DFT results

When a neutral Se-on-S antisite (next to 1 Hf and 2 Sn) in HfSnS2Se2 in Pm (24-atom cell, from the pure elements) is calculated with r²SCAN+rVV10 (remark: doubtful: it includes the strain energy of another functional's geometry), the formation energy is 0.31 eV.

We ran MACE-MPA-0 (machine-learned potential) on a neutral C monovacancy in 3C-CSi (54-atom simulation cell, C-rich chemical potentials) and found that its formation energy is 3.16 eV.

We ran r2SCAN on a neutral P-on-N antisite in Al6PN2As3 in P31m (36-atom cell, from the pure elements) and found that its formation energy is 0.60 eV.

We ran PBE on a neutral In vacancy (site 2 of 2) in ScIn3N4 in P4/mmm (under -3% of biaxial strain in the (001) plane, 32-atom cell, from the pure elements) (remark: doubtful: it includes the strain energy of another functional's geometry) and found that its formation energy is 2.94 eV.

We ran revPBE on a neutral O monovacancy (4-fold site) in ordered Hf<sub>0.75</sub>Zr<sub>0.25</sub>O<sub>2</sub> in I-42m, tetragonal (24-site supercell, all Δμ = 0 relative to the elemental phases) (remark: doubtful: it includes the strain energy of another functional's geometry) and found that its formation energy is 5.63 eV.

When a neutral B monovacancy in w-BN in P6<sub>3</sub>mc, hexagonal (36-atom simulation cell, N-rich chemical potentials) is calculated with PBE, the formation energy is 5.35 eV.

We ran PBE+D3 on a neutral As monovacancy (site 1 of 5) in Al<sub>6</sub>As<sub>5</sub>P in P3m1, trigonal (36-site supercell, all Δμ = 0 relative to the elemental phases) (remark: doubtful: it includes the strain energy of another functional's geometry) and found that its formation energy is 3.68 eV.

When a neutral C interstitial in rock-salt HfN in Fm-3m, cubic (32-atom simulation cell, N-rich chemical potentials) is calculated with r2SCAN (remark: doubtful: it includes the strain energy of another functional's geometry), the formation energy is 4.46 eV.

When a neutral S-on-W antisite in MoSTe<sub>3</sub>W in P3m1, trigonal (24-site supercell, all Δμ = 0 relative to the elemental phases) is calculated with PET-MAD-S 1.6 (machine-learned potential) (remark: doubtful: it includes the strain energy of another functional's geometry), the formation energy is 4.16 eV.

When a neutral O monovacancy (site 5 of 7) in O<sub>13</sub>Pb<sub>4</sub>Sb<sub>2</sub>Ti<sub>2</sub> in Imm2, orthorhombic (42-site supercell, all Δμ = 0 relative to the elemental phases) is calculated with SevenNet-0 (machine-learned potential), the formation energy is 3.03 eV.

When a neutral Ag-on-Pb antisite in Ag<sub>5</sub>O<sub>6</sub>Pb<sub>2</sub> in P-31m, trigonal (26-site supercell, all Δμ = 0 relative to the elemental phases) is calculated with LDA (remark: doubtful: it includes the strain energy of another functional's geometry), the formation energy is 3.53 eV.

We ran LDA on a neutral S-on-Sn antisite in 2H-S<sub>2</sub>Sn (in-plane strain: +1% biaxial, plane: (0001), cell size: 27 atoms, μ_Sn at the Sn-rich limit) and found that its formation energy is 3.17 eV.

When a neutral Ta monovacancy in MoS<sub>4</sub>Ta in P-6m2, hexagonal ((0001) biaxial strain ε = +1%, 24-atom cell, relative to the pure elements) is calculated with PBE+D3(BJ), the formation energy is 5.62 eV.

We ran PET-MAD-S 1.6 (machine-learned potential) on a neutral Si monovacancy (site 1 of 2) in C<sub>2</sub>SiV in P3m1, trigonal (32-site supercell, all Δμ = 0 relative to the elemental phases) and found that its formation energy is 6.33 eV.

When a neutral P-on-Ga antisite (site 3 of 6) in As<sub>2</sub>Ga<sub>3</sub>P in P3m1, trigonal (36-site supercell, all Δμ = 0 relative to the elemental phases) is calculated with PBEsol, the formation energy is 2.45 eV.

When a neutral O monovacancy (3-fold site) in zabuyelite (CLi<sub>2</sub>O<sub>3</sub>) in C2/c, monoclinic (36-site supercell, all Δμ = 0 relative to the elemental phases) is calculated with MACE-MPA-0 (machine-learned potential), the formation energy is 5.12 eV.

We ran PET-OMat-S (machine-learned potential) on a neutral Ga monovacancy (next to 1 Ga and 3 Se) in ordered GaTe<sub>0.5</sub>Se<sub>0.5</sub> in P6<sub>3</sub>mc, hexagonal (72-site supercell, all Δμ = 0 relative to the elemental phases) (remark: doubtful: it includes the strain energy of another functional's geometry) and found that its formation energy is 1.66 eV.

We ran PBE on a neutral N vacancy (site 7 of 8) in Sn2Ge3SiN8 in Pm (28-atom cell, from the pure elements) (remark: doubtful) and found that its formation energy is 0.86 eV.

We ran PBEsol on a neutral Ti vacancy in TiTaAl6 in Cmmm (32-atom cell, from the pure elements) and found that its formation energy is 2.31 eV.

We ran SevenNet-l3i5 (machine-learned potential) on a neutral Ag monovacancy in AgAl<sub>2</sub>Co in P4/mmm, tetragonal (32-site supercell, all Δμ = 0 relative to the elemental phases) and found that its formation energy is 0.10 eV.

We ran PBE on a neutral Pb monovacancy in Ba<sub>3</sub>HfO<sub>9</sub>Pb<sub>2</sub> in P4/mmm, tetragonal (30-site supercell, all Δμ = 0 relative to the elemental phases) and found that its formation energy is 7.51 eV.

We ran LDA on a neutral Ga monovacancy in AgBeGaS<sub>3</sub> in P-1, triclinic (36-site supercell, all Δμ = 0 relative to the elemental phases) and found that its formation energy is 3.20 eV.

We ran PBE on a neutral Cl-on-I antisite (3-fold site) in KICl2 in P21/c (32-atom cell, from the pure elements) (remark: doubtful: it includes the strain energy of another functional's geometry) and found that its formation energy is 0.36 eV.

We ran PBE+D3(BJ) on neutral interstitial S in Bi<sub>3</sub>STe<sub>2</sub> in P-3m1, trigonal (36-site supercell, all Δμ = 0 relative to the elemental phases) (remark: doubtful) and found that its formation energy is 0.92 eV.

We ran SevenNet-l3i5 (machine-learned potential) on a neutral La vacancy (site 1 of 5) in La5YO9 in Cm (45-atom cell, from the pure elements) and found that its formation energy is 11.32 eV.

We ran PET-OMat-S (machine-learned potential) on a neutral Al monovacancy in AlInO<sub>3</sub> in C2/m, monoclinic (30-site supercell, all Δμ = 0 relative to the elemental phases) and found that its formation energy is 12.05 eV.

When a neutral Ti vacancy in TiSnS2Te2 in P3m1 (24-atom cell, from the pure elements) is calculated with LDA, the formation energy is 4.14 eV.

When a neutral P-on-Li antisite in Cu<sub>2</sub>LiP<sub>2</sub> in I4/mmm, tetragonal (25-site supercell, all Δμ = 0 relative to the elemental phases) is calculated with PET-OMAD-S (machine-learned potential), the formation energy is 3.07 eV.

We ran PBE on a neutral Al monovacancy in AlInMgO<sub>4</sub> in R3m, rhombohedral (28-site supercell, all Δμ = 0 relative to the elemental phases) and found that its formation energy is 11.22 eV.

When a neutral Te monovacancy in KLiTe in P4/nmm, tetragonal ((001) biaxial strain ε = -1%, 24-atom cell, relative to the pure elements) is calculated with SevenNet-0 (machine-learned potential), the formation energy is 2.19 eV.

When a neutral Nb monovacancy in NbW<sub>3</sub> in P4/mmm, tetragonal (32-atom simulation cell, Nb-rich chemical potentials) is calculated with PBE (remark: doubtful: it includes the strain energy of another functional's geometry), the formation energy is 4.45 eV.

When a neutral P-on-Al antisite (3-fold site) in AlGa<sub>2</sub>N<sub>2</sub>P in Cm, monoclinic (24-site supercell, all Δμ = 0 relative to the elemental phases) is calculated with PBEsol, the formation energy is 2.83 eV.